DFT results

## diamond cubic Si, Ta_i defect, charge +1, spin 1, about C3v symmetry, nucleus: Ta with 10 Si at 2.44 to 2.81 Å, part of the defect and with the most spin
DD-PBE0 on HSE06 geometries results
remark: transition-metal guests' couplings missed their lab check; the ground state is unsure; sensitive to the k-mesh; the orbital term is left out, and may be large; the isotropic part lacks core polarization
A_dip(¹⁸¹Ta) (A∥ = A_iso + 2A_dip): -10.9 MHz

## dried a-SiO2 with strained, exposed Si sites and 1.4 free OH/nm², reaction [C4H9S]* + MoO2Cl2 → Cl* + [C4H9S]MoO2Cl at a full inhibitor layer of butanethiol (bound by BuSH → C4H9S* + H*; 0.7 per nm²), 1.45 nm² cell, gas at 10 Pa
transition-state theory on ωB97M-V//r2SCAN+rVV10 results
remark: not checked against measurements; one patch of a glass that a learned potential made; the slab has a lower form; with estimated vibrations
activation energy for reaction out of the adsorbed state from the Arrhenius equation at 400 °C: 1.10 eV
log10 k_fwd (k_fwd in s⁻¹, adsorbed reactant) at 400 °C: 3.6
log10(k_rev/s⁻¹) at 400 °C: 5.5
log10 of the reactive sticking coefficient at 400 °C: -8.4

## pair of neutral Mo and Hg atoms in vacuum, lowest electronic state found, relative to the separate atoms
scalar-relativistic Hartree-Fock results
remark: not checked against measurements
energy relative to the separated atoms at R = 1.5 Å: 39.28 eV
energy relative to the separated atoms at R = 1.6 Å: 27.80 eV
energy relative to the separated atoms at R = 1.8 Å: 13.88 eV
energy relative to the separated atoms at R = 2 Å: 6.820 eV
energy relative to the separated atoms at R = 2.2 Å: 3.318 eV
energy relative to the separated atoms at R = 2.4 Å: 1.594 eV

## the reaction Ti(NH3)Cl4* → Ti(HCl)(NH2)Cl3* on N/Ti-terminated TiN(100)
RPBE//rev-vdW-DF2 results
barrier height from the adsorbed reactant to the transition state: 1.51 eV

## bare Ru(0001) versus amorphous SiO2 with 4.1 F per nm², initial uptake of tricarbonyl(trimethylenemethane)ruthenium after the inhibitor aniline (100 Pa; a full layer wherever it stays), precursor at 10 Pa
transition-state theory on r2SCAN+rVV10 (no better than guessing on published processes) results
remark: this method missed its lab check on sticking probabilities; first steps on ideal surfaces, not a film's selectivity; one patch of a glass that a learned potential made; the slab has a lower form; this approach missed its lab check on selectivity; uptake on Ru(0001) may be too high; uptake on fluorinated SiO2 may be too low
log10 of the uptake rate on Ru(0001) over that on fluorinated SiO2 (150 °C): 21.4
log10 of the uptake rate on Ru(0001) over that on fluorinated SiO2 (250 °C): 18.0
log10 of the uptake rate on Ru(0001) over that on fluorinated SiO2 (350 °C): 15.7

## freestanding (110)-oriented tetragonal HfO2 (P42/nmc) thin film with a thickness of 6 cation layers, indexed on a 3.6 × 3.6 × 5.2 Å cell, with 1 H2O taken up on each face per 26 Å² cell
r2SCAN on r2SCAN+rVV10 geometries results
remark: not checked against measurements; it may have no barrier to the lower form; only metastable
formation energy relative to monoclinic P21/c bulk and gas-phase H2O at 0 K: 358.2 meV per cation

## the gas-phase reaction Zr(MeCp)(NMe2)3 → Zr(MeCp)(NMe2)2 + NMe2
a collision-limit estimate on PBE0-D3(BJ) results
remark: not checked against measurements
upper bound on log10(k∞/s⁻¹) at 200 °C: -16.6
upper bound on log10(k∞/s⁻¹) at 300 °C: -10.2
upper bound on log10(k∞/s⁻¹) at 400 °C: -5.7

## added B atom in a-Ta36Si14N50, relaxed from the largest voids, mean over sites
PBEsol on r2SCAN geometries results
remark: not checked against measurements; a learned potential made the glass; the glass settled further at some sites
heat of solution relative to bulk B: -0.23 eV